formula & case & functional & remark & Rh 3d5/2 binding energy (referenced to the Fermi level, calibrated to one measured line) [eV] & Rh 3d5/2 core-level shift with respect to the substrate line [eV] \\
\hline
clean Rh(111) & surface Rh atom (bonded to 9 Rh, and to Ta of the adsorbate; 0.1 Å above the adsorbate-free surface's top heavy atom) beside the adsorbed product of the step TaCl5 → TaCl4* + Cl*, surface concentration Γ = 1.01 nm⁻² & PBEsol ΔSCF on r2SCAN+rVV10 geometries & its lab check passed, but had no case like this; the product may have lower forms & 307.28 & 0.06 \\